Simulation summary

Calculations on neutral tantalum on the titanium site (Ta_{Ti}) in TiTaSi2 [R-3m] (28-atom cell) with LAK yield an electronic DOS in a window of about ±0.4 eV centered on the Fermi energy of 0.515 states/eV per atom.

With LDA, we obtain for a neutral native indium interstitial (In_{i}) in In3SbBi2 [Pmm2] (24-atom cell) an electronic DOS in a window of about ±0.4 eV centered on the Fermi energy of 0.380 states/eV per atom.

Calculations on chlorine incorporated on the carbon sublattice (Cl_{C}) in V2InC [P6_3/mmc] (under +1.5% of biaxial strain in the (0001) plane (on the ordered crystal's own axes), 12.5% Cl) with LDA yield an electronic DOS in a window of about ±0.4 eV centered on the Fermi energy of 0.708 states/eV per atom.

With r2SCAN, we obtain for phosphorus incorporated on the tin sublattice (P_{Sn}) (next to 1 Si and 3 Sn) in Sn2Si3 [C2/m] (1 in 12) an electronic DOS in a window of about ±0.4 eV centered on the Fermi energy of 0.152 states/eV per atom.

With PBEsol, we obtain for HfTiSi2 [P21/m] (under +3% of biaxial strain in the (100) plane (on the ordered crystal's own axes)) an electronic DOS in a window of about ±0.4 eV centered on the Fermi energy of 0.407 states/eV per atom.

Calculations on Mg5AlIn [C2/m] with r2SCAN yield an electronic DOS in a window of about ±0.4 eV centered on the Fermi energy of 0.343 states/eV per atom.

With r2SCAN, we obtain for LaNi2Ge2 [I4/mmm] an electronic DOS in a window of about ±0.4 eV centered on the Fermi energy of 0.711 states/eV per atom.

Calculations on a neutral lanthanum vacancy (V_{La}) in LaSbTe [P4/nmm] (24-atom cell) with AM05 (remark: doubtful) yield an electronic DOS in a window of about ±0.4 eV centered on the Fermi energy of 0.476 states/eV per atom.

With BLYP, we obtain for molybdenum mononitride (MoN) [P6_3/mmc] an electronic DOS in a window of about ±0.4 eV centered on the Fermi energy of 0.424 states/eV per atom.

Calculations on ZnHf2N3I [P4/mmm] with r²SCAN+SOC (remark: doubtful) yield an electronic DOS in a window of about ±0.4 eV centered on the Fermi energy of 0.185 states/eV per atom.

Calculations on neutral iron on the chromium site (Fe_{Cr}) in iron chromium sulfide (FeCr2S4) [Fd-3m] (28-atom cell) with PBEsol yield an electronic DOS in a window of about ±0.4 eV centered on the Fermi energy of 0.625 states/eV per atom, a spin polarization near the Fermi level of 44.95 %, a net spin magnetisation per cell of 8.257 μB and a largest single-site spin moment (m_max) of 2.622 μB.

With optB88-vdW, we obtain for bromine incorporated on the selenium sublattice (Br_{Se}) in MgSe2 [P6_3/mmc] (1 in 16) an electronic DOS in a window of about ±0.4 eV centered on the Fermi energy of 0.237 states/eV per atom.

With PBEsol, we obtain for a neutral C vacancy in Si4Ge3C [P-43m] (64-atom cell) an electronic DOS in a window of about ±0.4 eV centered on the Fermi energy of 0.204 states/eV per atom.

With PBEsol, we obtain for NaLiBa6N2 [P-6m2] an electronic DOS in a window of about ±0.4 eV centered on the Fermi energy of 0.794 states/eV per atom.

With AM05, we obtain for CoNiGe2 [Pmc2_1] (under +2% of biaxial strain in the (100) plane (on the ordered crystal's own axes)) an electronic DOS in a window of about ±0.4 eV centered on the Fermi energy of 0.463 states/eV per atom.

With PBEsol, we obtain for carbon incorporated on the hydrogen sublattice (C_{H}) in fluorite-type lutetium dihydride (1 in 16) an electronic DOS in a window of about ±0.4 eV centered on the Fermi energy of 0.155 states/eV per atom.

Calculations on a neutral tantalum vacancy (V_{Ta}) in TaMoS4 [P-6m2] (under +1% of biaxial strain in the (0001) plane, 24-atom cell) with PBE+D3(BJ) yield an electronic DOS in a window of about ±0.4 eV centered on the Fermi energy of 0.295 states/eV per atom.

Calculations on NbMoN2 [P-6m2] with optB88-vdW yield an electronic DOS in a window of about ±0.4 eV centered on the Fermi energy of 0.414 states/eV per atom.

Calculations on W3NbSe2Te6 [Pm] with PBE+D3(BJ) yield an electronic DOS in a window of about ±0.4 eV centered on the Fermi energy of 0.318 states/eV per atom.

With PBEsol, we obtain for Ba2CaPbO [P4/mmm] an electronic DOS in a window of about ±0.4 eV centered on the Fermi energy of 0.270 states/eV per atom.

With PBEsol, we obtain for Ni3Sn2 [Pnma] an electronic DOS in a window of about ±0.4 eV centered on the Fermi energy of 0.553 states/eV per atom.

Calculations on antimony incorporated on the germanium sublattice (Sb_{Ge}) (site 4 of 4) in Pt2GeSi [Pm] (1 in 8) with r2SCAN yield an electronic DOS in a window of about ±0.4 eV centered on the Fermi energy of 0.279 states/eV per atom.

Calculations on TaMoAs4 [P1] with optB88-vdW yield an electronic DOS in a window of about ±0.4 eV centered on the Fermi energy of 0.425 states/eV per atom.

With LDA, we obtain for molybdenum incorporated on the tungsten sublattice (Mo_{W}) in NbWS2Se2 [P3m1] (1 in 4) an electronic DOS in a window of about ±0.4 eV centered on the Fermi energy of 0.388 states/eV per atom.

Calculations on the neutral oxygen interstitial (O_{i}) in NbWMoSi6 [Fmm2] (27-atom cell) with PBE yield an electronic DOS in a window of about ±0.4 eV centered on the Fermi energy of 0.259 states/eV per atom.

With r2SCAN, we obtain for selenium incorporated on the tellurium sublattice (Se_{Te}) in B2CTe [R3m] (1 in 7) an electronic DOS in a window of about ±0.4 eV centered on the Fermi energy of 0.189 states/eV per atom.

Calculations on boron incorporated on the carbon sublattice (B_{C}) in orthorhombic dimolybdenum carbide (25% B) with PW91 yield an electronic DOS in a window of about ±0.4 eV centered on the Fermi energy of 0.545 states/eV per atom.

Calculations on B2 CoAl [Pm-3m] with LDA yield an electronic DOS in a window of about ±0.4 eV centered on the Fermi energy of 0.433 states/eV per atom.

With AM05, we obtain for cobalt incorporated on the nickel sublattice (Co_{Ni}) (next to 8 Fe, 3 Ni and 1 Pt) in Fe5PtNi4 [Pmmm] (25% Co) an electronic DOS in a window of about ±0.4 eV centered on the Fermi energy of 0.926 states/eV per atom, a spin polarization near the Fermi level of -35.34 %, a net spin magnetisation per cell of 16.8 μB and a largest single-site spin moment (m_max) of 2.641 μB.

Calculations on silicon incorporated on the aluminum sublattice (Si_{Al}) (site 1 of 4) in CuAl7 [C2/m] (1 in 21) with PBE+D4 (remark: doubtful: the cell isn't fully relaxed) yield an electronic DOS in a window of about ±0.4 eV centered on the Fermi energy of 0.355 states/eV per atom.

With PBE, we obtain for antimony incorporated on the nickel sublattice (Sb_{Ni}) in nickel aluminate (NiAl2O4) [Fd-3m] (1 in 4) an electronic DOS in a window of about ±0.4 eV centered on the Fermi energy of 0.265 states/eV per atom, a spin polarization near the Fermi level of -98.95 %, a net spin magnetisation per cell of 5 μB and a largest single-site spin moment (m_max) of 1.445 μB.

With r²SCAN+D3(BJ), we obtain for TiSnSe4 [P2/m] an electronic DOS in a window of about ±0.4 eV centered on the Fermi energy of 0.241 states/eV per atom.